Calculated properties

Compound & System & Functional & Remark & Surface formation energy (mean of both faces, relative to the crystal and free H2O at 0 K) [J/m²] & Integral adsorption energy per H₂O, starting from the uncovered film (negative for exothermic uptake) [eV] \\
\hline
M-phase (P21/c) Hf₀.₅Zr₀.₅O₂ (-101) film with 8 layers of metal ions and vacuum on both sides & alternating planes of hafnium and zirconium, uptake of 5 H₂O per 35 Å² cell on each face & LDA on r2SCAN+rVV10 geometries & the same calculation in r2SCAN+rVV10 missed its lab check & -1.6 & -1.369 \\